{"formula": "InGaZnO4 in a low-density amorphous state at 5.24 g/cm³", "case": "O atom (bonded to 1 In, 1 Ga and 1 Zn; 3.02 Å from the defect) at an O vacancy holding one H (charge -1; as H on metal; the missing O was bonded to 1 Ga and 2 Zn; nearest metals Zn at 1.6 Å, Ga at 1.7 Å, Zn at 2.1 Å, Zn at 2.8 Å and Zn at 3.7 Å)", "xc": "r²SCAN", "remark": "such values missed their lab check; a learned potential made the glass; it may ionize in a larger cell; metals trap two of the electrons, and in HSE06 such forms are almost never as stable as charge +1", "quadrupole coupling C_Q of ¹⁷O [MHz]": 5.30, "field-gradient asymmetry η": 0.29}